rev-vdW-DF2 with HSE06 band edges gives a sodium interstitial (Na_i) in alpha-TeO2 (P41212) (each chemical potential set to the energy per atom of the pure element) (remark: a lower state may be missing; not checked against measurements) a formation energy with Fermi level in mid gap of -0.78 eV and a most stable charge with Fermi level in mid gap of 1 e. r2SCAN ΔSCF on r2SCAN+rVV10 geometries predicts that a C atom (in C2H5; bonded to 3 H and C) of reacted AlEt3 (split into C4H10Al (on O) and C2H5 (on Si)) on dried amorphous SiO2, with strained, exposed Si and 1.4 free OH per nm² (coverage 0.69 per nm²) (remark: not checked against measurements; one small patch, and a learned potential made the glass; the surface is metastable, as it has a lower form; other products may be lower) has a core-level C 1s binding-energy shift (relative to C bonded to 3 H and C in gaseous AlEt3) of 0.28 eV, an initial-state part of the C 1s shift (relative to C bonded to 3 H and C in gaseous AlEt3) of 1.05 eV and a final-state (screening) part of the C 1s shift (relative to C bonded to 3 H and C in gaseous AlEt3) of -0.77 eV. r2SCAN+rVV10 gives the reaction Ti(acac)* + 3 F* → Ti vacancy + TiF3(acac)(g) at a top Ti atom (originally bonded to 4 O and 2 F) on fluorinated anatase TiO2(101), with 10.3 F per nm² (1.16 nm² cell) (remark: not checked against measurements) a desorption energy of the etch product of 3.78 eV. GGA-PBEsol gives wurtzite GaN with Ca on 6.25% of the cation sites and compensating vacancies on 2.08% of the N sites (stress-free, one quasi-random Ga45Ca3N47 cell) (remark: not checked against measurements) a longitudinal sound speed along c at open circuit of 7.49 km/s. r2SCAN+rVV10//rev-vdW-DF2 gives the elementary step CoH(PF3)3* → CoH(PF3)2* + PF3* on CoSi(100) with mixed Co/Si termination (remark: the same calculation in rev-vdW-DF2 missed its lab check; the energy of spin polarization is rev-vdW-DF2's; the slab's lower magnetic state isn't used) an activation barrier from the adsorbed reactant of 0.40 eV. HSE06 on r2SCAN geometries gives an O atom (bonded to 2 In, 1 Ga and 1 Zn; 2.77 Å from the defect) at an O vacancy holding one H (charge -1; as H on metal; the missing O was bonded to 1 In, 1 Ga and 1 Zn; nearest metals In at 1.6 Å, Ga at 1.7 Å, Zn at 2.5 Å, Zn at 2.7 Å and Ga at 3.7 Å) in InGaZnO4 in the amorphous phase (remark: such values missed their lab check; a learned potential made the glass; metals trap two of the electrons, and in HSE06 such forms are almost never as stable as charge +1) a quadrupole coupling C_Q of ¹⁷O of -3.25 MHz. r²SCAN predicts that an O atom (bonded to 3 Ga; 2.67 Å from the defect) at an O vacancy holding one H (charge -1; as H on metal; the missing O was bonded to 4 Ga; nearest metals Ga at 1.2 Å, Ga at 1.5 Å, Ga at 3.2 Å, Ga at 3.4 Å and Ga at 3.4 Å) in amorphous Ga2O3 (remark: such values missed their lab check; a learned potential made the glass; metals trap two of the electrons, and in HSE06 such forms are almost never as stable as charge +1) has a quadrupole coupling C_Q of ¹⁷O of 7.40 MHz and a field-gradient asymmetry η of 0.14. LDA gives an anti-aligned ZrS2-on-GaSe bilayer in the AbbA AcB registry (site letters run upward, cations lowercase and anions uppercase, layers constrained to equal in-plane lattice constants) (remark: not checked against measurements) an energy relative to AbbA BaC stacking of 45.76 meV per unit cell, an interlayer spacing between the facing atomic planes of 3.535 Å and an electrostatic potential step (vacuum above minus below) of -225.0 mV. transition-state theory with Eckart tunneling on r2SCAN-D4//ωB97X-D3(BJ) gives the gas-phase reaction Mo(MeCp)(CO)2(NO) + C6H5OH → Mo(OC6H5)(CO)2(NO) + MeCpH (second reactant: a molecular model of a phenolic hydroxyl; surface modeled: an oxidised carbon mask, or a resist; MeCpH: 1-methylcyclopentadiene) (remark: not checked against measurements) a log10 of the rate constant in cm³ molecule⁻¹ s⁻¹ (100 °C, high-pressure limit) of -29.0, a log10 of the rate constant in cm³ molecule⁻¹ s⁻¹ (200 °C, high-pressure limit) of -26.2, a log10 of the rate constant in cm³ molecule⁻¹ s⁻¹ (300 °C, high-pressure limit) of -24.4 and a log10 of the rate constant in cm³ molecule⁻¹ s⁻¹ (400 °C, high-pressure limit) of -23.1. rev-vdW-DF2 gives the band of the symmetric Si-H stretch of SiH3 bonded to Si (2 modes per cell) at the reacting site after the step Si2H6(g) → SiH3* + SiH3* (at an adatom and the nearest rest atom (bare Si and bare Si)) on clean Si(111)-2×2 with adatoms (cell area 1.5 nm²) (remark: not checked against measurements; the product may have lower forms) an infrared intensity (per cell, field normal to the surface) of 54 km/mol. TASK gives coherently strained In0.5Ga0.5P on GaAs(001) (interface-1) (remark: the alloy is an ordered stand-in; the same calculation in HSE06 missed its lab check) a valence band offset (VBM of GaAs less that of In0.5Ga0.5P) of 0.33 eV. r2SCAN molecular dynamics gives one impact of a neutral 5 eV Cl atom on Cu(111) without adsorbates (incident perpendicular to a 0 K slab, targeted 0.1 Å from the uppermost Cu atom, undeflected path passing 0.10 Å from a top Cu atom and 1.36 Å from one 2.1 Å below the top, depths positive below and negative above the uppermost host atom) (remark: one trajectory, not a mean) a distance from the projectile to its nearest atom (at 102.3 fs) of 3.30 Å, a distance from the projectile to its nearest atom (at 142.5 fs) of 3.05 Å, a distance from the projectile to its nearest atom (at 172.9 fs) of 2.48 Å, a distance from the projectile to its nearest atom (at 198.4 fs) of 1.88 Å, a distance from the projectile to its nearest atom (at 242.8 fs) of 2.69 Å and a distance from the projectile to its nearest atom (at 283 fs) of 2.43 Å.